We ran LDA on Mg-Ti co-doped wurtzite GaN with 16.7% Mg and 16.7% Ti on the cation sites ((0001) film, ε$_{xx}$ = ε$_{yy}$ = +2%, single SQS cell (Ga$_{32}$Mg$_{8}$Ti$_{8}$N$_{48}$), single ferroelectric domain) (remark: the same calculation in r2SCAN+rVV10 missed its lab check) and found that its piezoelectric charge constant d$_{33}$,f of a clamped film, perpendicular to the film plane is 7.15 pm/V.

We ran LDA on wurtzite ZnS alloyed with Ca at 25% of the cation sites (fully relaxed, single Zn$_{36}$Ca$_{12}$S$_{48}$ SQS, single domain) (remark: not checked against measurements) and found that its effective piezoelectric coefficient d33,f of a clamped film along c is 7.90 pm/V.